| Compound | Symmetry | System | Theory | Strain energy Es [meV/atom] | Uniaxial stress (tension positive) [GPa] |
|---|---|---|---|---|---|
| MoWAl2N4 | P3m1 | +1.5% uniaxial strain along [0001] | SevenNet-0 (machine-learned potential) | 2.311 | 4.338 |